Computed values

| formula | space group | theory | result | experiment |
|---|---|---|---|---|
| niobium dioxide | I4_1/a | r²SCAN | calculated density 5.90 g cm⁻³; signed distance to the hull of all other phases (positive above) -23 meV/atom; crystal binding energy relative to isolated atoms 6.83 eV atom⁻¹ | NbO2 (tetragonal, I41/a): density 5.9 g/cm³ (theoretical density), cohesive energy 6.9272 eV per atom (0 K) |
| actinium(III) oxide | P4_2/nmc | HSE06 | computed min. direct gap 3.91 eV; calculated density 8.20 g cm⁻³; signed distance to the hull of all other phases (positive above) 36 meV/atom | Ac2O3 (hexagonal, P-3m1): density 9.19 g/cm³ (293 K) |
| Ag2NiFeSe4 | I-4 | r2SCAN+rVV10 | net magnetization 0.2 μB/atom | - |
| Cu2HgSiTe3Se | Cm | HSE06 with spin-orbit coupling where it matters, at 300 K | hole density-of-states effective mass (HSE06) 0.34 m₀ | - |